DFT results

Task: estimate the PET-OMat-S (machine-learned potential) result for the Mn-Fe-Co compound MnFe14Co in Cmmm, No. 65.
Answer: bulk modulus B0 144 GPa

Q: What does PBEsol give for V2MoO8 in C2/m (at 4 GPa)?
A: The density of states within about 0.4 eV of the Fermi energy is 0.155 states/eV per atom.

Q: What does r²SCAN give for 2H delafossite YCuO2 (ε_biax = -3% in the (0001) plane) (remark: doubtful)?
A: The hole effective mass (harmonic mean over directions) is 4.887 m_e.

Task: estimate the r²SCAN+SOC result for Gd2Pd6In in P-3m1.
Answer: maximum atom-resolved spin moment 6.806 μB and largest orbital moment magnitude on any atom 0.002 μB

Task: estimate the r²SCAN result for Ta3Pd in Cmmm (at 4 GPa).
Answer: a-axis length 3.447 Å, cell length b 4.412 Å, c-axis length 8.822 Å, D_calc 16.07 g/cc, average nearest-neighbour interatomic distance 2.749 Å and shortest bond length from Ta to its first coordination sphere 2.732 Å

Q: What does PBEsol give for scotlandite (lead sulfite)?
A: The calculated E_gap is 3.26 eV.

Q: What does r²SCAN give for C13H11Br2N2Sb in Cm, No. 8 (ε_biax = -0.8% in the (001) plane) (remark: doubtful)?
A: The electron effective mass m* is 3.51 m_e.

Q: What does r²SCAN give for CuZn4O5 (copper zinc oxide) in Immm, No. 71?
A: The density of states within about 0.2 eV of the Fermi energy is 0.209 states/eV per atom, the spin polarization ratio near the Fermi energy is -99.99 % and the maximum atom-resolved spin moment is 0.610 μB.

Task: estimate the rigid-ion Morse (force field) result for SrCa4O5 in C2/m.
Answer: bulk modulus B0 108 GPa

Q: What does optB86b-vdW give for the Mg-Ni-Ag compound Mg6Ni2Ag in P-3m1, No. 164 (remark: doubtful: it includes the strain energy of another functional's geometry)?
A: The formation energy per atom is -0.08 eV/atom.

Task: estimate the B3LYP result for SrPbZn2O2S2 in P3m1.
Answer: calculated E_gap 3.69 eV

Task: estimate the r²SCAN result for barium magnesium fluoride in Cmcm, No. 63 (+1% [010] uniaxial strain).
Answer: electron effective mass m* 0.51 m_e

Q: What does PBEsol give for Ba2CuAg3O4 (barium copper silver oxide) in C2/m, No. 12 (ε_biax = -1.2% in the (001) plane)?
A: The V/N is 17.3 Å³/atom.

Q: What does HSE06 give for Au1 Br4 Cl2 Cu1 Rb2 in I4/mmm, No. 139 (remark: doubtful: two programs disagree under PBEsol)?
A: The shortest bond length from Au to its first coordination sphere is 2.460 Å and the distance from Au to its farthest first-shell neighbor is 2.460 Å.

Task: estimate the LDA result for the Y-Cu-Zn-In compound YCuZnIn2 in I4mm, No. 107.
Answer: density of states within about 0.2 eV of the Fermi energy 0.431 states/eV per atom

Task: estimate the HISS result for Co2Ga2Se5 (cobalt gallium selenide) in P-3m1, No. 164 (at 4.5 gigapascals).
Answer: magnetic moment 0.22 μB per atom